First-principles data

| Formula | Space group | Method | Result | experiment |
|---|---|---|---|---|
| As₄Ba₂La₂Ni | P2₁/c, no. 14 | r²SCAN | theoretical density 5.71 g/cm^3; ΔE vs. competing phases 69 meV/atom; E_coh 4.46 eV per atom; total DOS at the Fermi energy 0.20 per eV per atom | - |
| defect chalcopyrite cadmium gallium selenide | - | r2SCAN+rVV10 | theoretical density 5.28 g/cm^3; ΔE vs. competing phases -18 meV/atom; E_coh 3.33 eV per atom | density = 5.32 g/cm³ (defect chalcopyrite) |
| Ca₃Se₅Si | P2₁, no. 4 | r²SCAN | theoretical density 3.55 g/cm^3; ΔE vs. competing phases 54 meV/atom; E_coh 4.29 eV per atom | - |
| AsCuMoS | R3m, no. 160 | r2SCAN+rVV10 | theoretical density 6.82 g/cm^3; ΔE vs. competing phases 101 meV/atom; E_coh 4.45 eV per atom | - |